Simulation summary

At the LDA level, monoclinic ZnCdSb$_3$I(010) in #9 (5.0 Å thin film) shows a specific surface energy of 0.41 J m-2.
According to rev-vdW-DF2, a neutral Se vacancy (next to 3 Ta) in TaMoSe4 in P-6m2 (24-atom cell) has a mean outward relaxation of the nearest neighbours around the defect of 0.200 Å and a largest atomic shift in the host crystal of 0.380 Å.
At the revTPSS level, trigonal Cd$_2$PI in #156 (remark: doubtful: the gap is so narrow that the bands may be inverted) shows a directionally averaged hole effective mass (harmonic mean) of 0.142 m_0.
According to GGA-PBEsol, Hf$_\text{Zr}$ in cubic Co$_2$Zr in #227 (12.5% Hf-doped) has a D(E) averaged from about 0.4 eV below to about 0.4 eV above E$_F$ of 1.244 states/eV per atom.